cubic SiC [F-43m], Si_i at the C core of the Lomer edge dislocation, Burgers vector 1/2⟨110⟩, line along ⟨110⟩, glide plane (001), core structure: 5/7 ring, one defect per 12.3 Å of line / HSE06 on r²SCAN geometries (remark: the same calculation in r2SCAN missed its lab check in Si; may be much too strong, as the cell's other dislocations add to the shear; an electronic state is unsure; the crystal between the cell's cores is strongly sheared) / binding energy to the dislocation (positive = attractive) for a mid-gap Fermi level, charge state 0 at the core and +3 in the bulk 3.53 eV / defect–dislocation binding energy for q = +2, positive for attraction 4.00 eV / defect–dislocation binding energy for q = 0, positive for attraction 5.63 eV
cubic GaAs [F-43m], substitutional N on the As site at the Ga core of the Lomer edge dislocation, Burgers vector 1/2⟨110⟩, line along ⟨110⟩, glide plane (001), core structure: 5/7 ring, one defect per 16.0 Å of line / r²SCAN (remark: this method missed its lab check in Si; the crystal between the cell's cores is strongly sheared) / binding energy to the dislocation (positive = attractive) at a Fermi level 0.24 eV above the VBM 1.12 eV / binding energy to the dislocation (positive = attractive) at a Fermi level 0.37 eV above the VBM 1.12 eV
cubic Si [Fd-3m], substitutional Fe on the Si site at a perfect 60° dislocation, Burgers vector 1/2⟨110⟩, line along ⟨110⟩, glide plane (111), core structure: glide set, with a 5/7 ring and its core atoms paired along the line, one defect per 15.4 Å of line / dielectric-dependent r²SCAN hybrid on r²SCAN geometries (remark: the same calculation in r2SCAN missed its lab check) / binding energy to the dislocation (positive = attractive) for a mid-gap Fermi level, charge state 0 at the core and -1 in the bulk 1.43 eV